First-principles data

Cu2SiS3 (space group Cmc21); HSE06; longest Si bond length in the first coordination shell 2.243 Å
Mn2B2Si (space group #65), under biaxial strain of -2.4% in the (001) plane; r2SCAN; longest Si bond length in the first coordination shell 2.130 Å; lattice strain perpendicular to the (001) planes 1.626 %
PdNi3Si4 (space group #38), under biaxial strain of +1% in the (100) plane; r2SCAN; longest Si bond length in the first coordination shell 2.929 Å; lattice strain perpendicular to the (100) planes -1.359 %
Na2ZnSiS2Se2 (space group #42), under biaxial strain of -1.2% in the (010) plane; r2SCAN; longest Si bond length in the first coordination shell 2.272 Å; lattice strain perpendicular to the (010) planes 0.668 %
SiSn (space group #51), external pressure of 4 GPa; r2SCAN; longest Si bond length in the first coordination shell 2.553 Å; volume strain ε_V -5.436 %
Sn5Ge2Si3 (space group #44), under biaxial strain of -0.8% in the (100) plane; r2SCAN; longest Si bond length in the first coordination shell 2.603 Å; lattice strain perpendicular to the (100) planes 0.600 %
Si5C (space group #44), external pressure of 3 GPa; PBEsol; longest Si bond length in the first coordination shell 2.325 Å; volume strain ε_V -2.460 %
dehydroxylated pyrophyllite (Al2Si4O11) (space group P-1), +0.75% uniaxial strain along [010]; r2SCAN+D3(BJ); longest Si bond length in the first coordination shell 1.635 Å; avg. transverse strain ε_T -0.196 %
Si3C (space group Pmn21); PBEsol; longest Si bond length in the first coordination shell 1.957 Å
Cu2ZnSiS2Te2 (space group #5), under biaxial strain of -0.75% in the (001) plane; HSE06; longest Si bond length in the first coordination shell 2.164 Å; lattice strain perpendicular to the (001) planes 0.721 %
Sr2Ni2Si5Ge (space group Amm2), at 2 GPa; r2SCAN; longest Si bond length in the first coordination shell 2.537 Å; volume strain ε_V -2.030 %
orthorhombic BaSi2 (space group Pnma), -0.8% biaxial strain in the (010) plane; r2SCAN; longest Si bond length in the first coordination shell 2.414 Å; lattice strain perpendicular to the (010) planes 0.532 %
PbSi3CGe3 (space group Amm2), +0.75% biaxial strain in the (010) plane; r2SCAN; longest Si bond length in the first coordination shell 2.148 Å; lattice strain perpendicular to the (010) planes -0.622 %
Cu2SiSe3 (space group Imm2); r2SCAN; longest Si bond length in the first coordination shell 2.427 Å
CrB-type YSi (space group Cmcm), +3% biaxial strain in the (100) plane; r2SCAN; longest Si bond length in the first coordination shell 2.563 Å; lattice strain perpendicular to the (100) planes -1.814 %
GeSi5C2 (space group #25), uniaxial strain ∥ [100]: +1.2%; r2SCAN; longest Si bond length in the first coordination shell 2.291 Å; avg. transverse strain ε_T -0.249 %
silicon carbide (SiC) (space group #44), under biaxial strain of +0.75% in the (010) plane; PBEsol; longest Si bond length in the first coordination shell 1.937 Å; lattice strain perpendicular to the (010) planes -0.274 %
Si2CSn (space group #42), under biaxial strain of +2.4% in the (001) plane; r2SCAN; longest Si bond length in the first coordination shell 1.934 Å; lattice strain perpendicular to the (001) planes -1.488 %
SnSiGe2 (space group Fmm2), +4.5% biaxial strain in the (010) plane; r2SCAN; longest Si bond length in the first coordination shell 2.642 Å; lattice strain perpendicular to the (010) planes -3.900 %
In4SiGeS2Te4 (space group #38); PBEsol; longest Si bond length in the first coordination shell 2.313 Å
silicon (Si) (space group #12), external pressure of 1 GPa; r2SCAN; longest Si bond length in the first coordination shell 2.405 Å; volume strain ε_V -1.100 %
SiGe (space group #51), under biaxial strain of +3% in the (010) plane; r2SCAN; longest Si bond length in the first coordination shell 2.426 Å; lattice strain perpendicular to the (010) planes -1.106 %
GeSi3 (space group #9), uniaxial strain ∥ [100]: -3%; r2SCAN; longest Si bond length in the first coordination shell 2.442 Å; avg. transverse strain ε_T 0.562 %
orthorhombic tridymite (silica) (space group #20); HSE06; longest Si bond length in the first coordination shell 1.610 Å